(100)-oriented CdSe surface (P42/mnm), 11.1 Å slab | DFT-PBEsol | surface energy: 0.22 J/m2
(100)-oriented NiLaGe surface (P4/nmm), 4.2 Å slab | MACE-MPA-0 (machine-learned potential) | surface energy: 0.87 J/m2
(11-20)-oriented Hg2NaKBr6 surface (R-3), 3.6 Å slab | PET-MAD-S 1.6 (machine-learned potential) | surface energy: 0.11 J/m2
(100)-oriented Sc2Se surface (Pnma), 7.2 Å slab | HSE12 (remark: doubtful: it includes the strain energy of another functional's geometry) | surface energy: 0.81 J/m2